| formula | space group | method | result |
|---|---|---|---|
| V$_{12}$Zn$_3$Si | Pmmm | DFT (r2SCAN) | avg. Bader vol. (V) 12.3 Å3; avg. Bader vol. (Zn) 16.2 Å3; avg. Bader vol. (Si) 18.0 Å3 |
| Ca$_3$Zn$_2$Si$_2$ | C2/m | DFT (r2SCAN) | avg. Bader vol. (Ca) 14.9 Å3; avg. Bader vol. (Zn) 23.7 Å3; avg. Bader vol. (Si) 34.0 Å3 |
| Ba$_2$YHfO$_6$ | Fm-3m | DFT (r2SCAN) | avg. Bader vol. (Ba) 23.9 Å3; avg. Bader vol. (Y) 11.8 Å3; avg. Bader vol. (Hf) 9.7 Å3; avg. Bader vol. (O) 14.9 Å3 |
| CaGa$_2$Cl$_8$ | C2/m | r2SCAN+rVV10 | avg. Bader vol. (Ca) 13.5 Å3; avg. Bader vol. (Ga) 10.9 Å3; avg. Bader vol. (Cl) 33.3 Å3 |
| Ca8Pt2Ge | Cm | DFT (r2SCAN) | avg. Bader vol. (Ca) 18.9 Å3; avg. Bader vol. (Pt) 60.8 Å3; avg. Bader vol. (Ge) 58.5 Å3 |
| Ag$_7$SnTe$_6$ | R3 | r2SCAN+rVV10 | avg. Bader vol. (Ag) 20.7 Å3; avg. Bader vol. (Sn) 22.2 Å3; avg. Bader vol. (Te) 33.3 Å3 |
| rock-salt MnTe | Fm-3m | r2SCAN+rVV10 | avg. Bader vol. (Mn) 13.8 Å3; avg. Bader vol. (Te) 34.8 Å3 |
| Rb$_2$Y$_2$HfS$_6$ | C2/m | r2SCAN+rVV10 | avg. Bader vol. (Rb) 28.0 Å3; avg. Bader vol. (Y) 14.3 Å3; avg. Bader vol. (Hf) 12.4 Å3; avg. Bader vol. (S) 32.7 Å3 |
| Ag$_2$Ge$_3$Br$_8$ | C2/m | r2SCAN+rVV10 | avg. Bader vol. (Ag) 19.7 Å3; avg. Bader vol. (Ge) 17.6 Å3; avg. Bader vol. (Br) 33.4 Å3 |
| YMg$_2$ | Fd-3m | DFT (r2SCAN) | avg. Bader vol. (Y) 23.6 Å3; avg. Bader vol. (Mg) 22.5 Å3 |
| La$_4$In$_2$O | I4/mmm | DFT (r2SCAN) | avg. Bader vol. (La) 26.6 Å3; avg. Bader vol. (In) 45.7 Å3; avg. Bader vol. (O) 14.1 Å3 |
| K$_5$OsO$_6$ | C2/m | DFT (r2SCAN) | avg. Bader vol. (K) 19.2 Å3; avg. Bader vol. (Os) 9.8 Å3; avg. Bader vol. (O) 15.4 Å3 |
| CrNi | P4/mmm | DFT (r2SCAN) | avg. Bader vol. (Cr) 10.6 Å3; avg. Bader vol. (Ni) 12.7 Å3 |
| Y$_3$Cu$_2$ | Cmmm | DFT (r2SCAN) | avg. Bader vol. (Y) 23.8 Å3; avg. Bader vol. (Cu) 24.8 Å3 |
| La3ZnGa3Ge2 | P-62m | DFT (r2SCAN) | avg. Bader vol. (La) 23.1 Å3; avg. Bader vol. (Zn) 17.8 Å3; avg. Bader vol. (Ga) 22.0 Å3; avg. Bader vol. (Ge) 26.9 Å3 |
| MgV$_2$Pd$_9$ | P4/mmm | DFT (r2SCAN) | avg. Bader vol. (Mg) 5.5 Å3; avg. Bader vol. (V) 10.0 Å3; avg. Bader vol. (Pd) 16.8 Å3 |
| BaPt$_2$ZnAl | I-4m2 | DFT (r2SCAN) | avg. Bader vol. (Ba) 24.1 Å3; avg. Bader vol. (Pt) 29.4 Å3; avg. Bader vol. (Zn) 13.8 Å3; avg. Bader vol. (Al) 8.2 Å3 |
| Tl$_4$Y$_3$PaTe$_8$ | R-3m | r2SCAN+rVV10 | avg. Bader vol. (Tl) 31.9 Å3; avg. Bader vol. (Y) 16.8 Å3; avg. Bader vol. (Pa) 24.2 Å3; avg. Bader vol. (Te) 43.5 Å3 |
| Zr2FeIr | Fm-3m | DFT (r2SCAN) | avg. Bader vol. (Zr) 13.4 Å3; avg. Bader vol. (Fe) 16.5 Å3; avg. Bader vol. (Ir) 25.6 Å3 |
| CaAl$_2$O$_4$ | P2$_1$/m | DFT (r2SCAN) | avg. Bader vol. (Ca) 11.8 Å3; avg. Bader vol. (Al) 3.1 Å3; avg. Bader vol. (O) 13.6 Å3 |
| Mg$_2$VPt$_3$Sb$_3$ | Cc | DFT (r2SCAN) | avg. Bader vol. (Mg) 5.9 Å3; avg. Bader vol. (V) 11.4 Å3; avg. Bader vol. (Pt) 27.2 Å3; avg. Bader vol. (Sb) 25.4 Å3 |
| Er(IO$_3$)$_3$·2H$_2$O | P-1 | r2SCAN+rVV10 | avg. Bader vol. (Er) 12.1 Å3; avg. Bader vol. (H) 1.7 Å3; avg. Bader vol. (I) 16.8 Å3; avg. Bader vol. (O) 14.7 Å3 |
| PdVSe5 | Cmcm | r2SCAN+rVV10 | avg. Bader vol. (Pd) 15.9 Å3; avg. Bader vol. (V) 9.2 Å3; avg. Bader vol. (Se) 24.7 Å3 |
| Y$_3$Cu$_2$Sn$_4$ | C2/m | DFT (r2SCAN) | avg. Bader vol. (Y) 17.3 Å3; avg. Bader vol. (Cu) 16.4 Å3; avg. Bader vol. (Sn) 31.0 Å3 |
| NiRuIrPt | P4mm | DFT (r2SCAN) | avg. Bader vol. (Ni) 10.1 Å3; avg. Bader vol. (Ru) 12.6 Å3; avg. Bader vol. (Ir) 15.1 Å3; avg. Bader vol. (Pt) 16.0 Å3 |
| TiAu$_4$Al | C2/m | DFT (r2SCAN) | avg. Bader vol. (Ti) 9.7 Å3; avg. Bader vol. (Au) 20.7 Å3; avg. Bader vol. (Al) 7.1 Å3 |
| NiAgSb$_2$ | P-3m1 | DFT (r2SCAN) | avg. Bader vol. (Ni) 13.3 Å3; avg. Bader vol. (Ag) 19.8 Å3; avg. Bader vol. (Sb) 24.6 Å3 |
| La$_5$Sn$_2$O$_{12}$ | C2/m | DFT (r2SCAN) | avg. Bader vol. (La) 19.0 Å3; avg. Bader vol. (Sn) 9.9 Å3; avg. Bader vol. (O) 15.5 Å3 |
| Sr$_2$ZrPd$_3$Sb$_4$ | P-4m2 | DFT (r2SCAN) | avg. Bader vol. (Sr) 19.9 Å3; avg. Bader vol. (Zr) 17.6 Å3; avg. Bader vol. (Pd) 23.7 Å3; avg. Bader vol. (Sb) 29.3 Å3 |
| MnPd$_{15}$Sn$_4$ | P4/mmm | DFT (r2SCAN) | avg. Bader vol. (Mn) 11.1 Å3; avg. Bader vol. (Pd) 16.2 Å3; avg. Bader vol. (Sn) 15.4 Å3 |
| Ca$_3$InGa | Cmcm | DFT (r2SCAN) | avg. Bader vol. (Ca) 18.0 Å3; avg. Bader vol. (In) 49.5 Å3; avg. Bader vol. (Ga) 45.0 Å3 |
| Zr$_2$CoRu | P4/mmm | DFT (r2SCAN) | avg. Bader vol. (Zr) 13.8 Å3; avg. Bader vol. (Co) 18.4 Å3; avg. Bader vol. (Ru) 21.9 Å3 |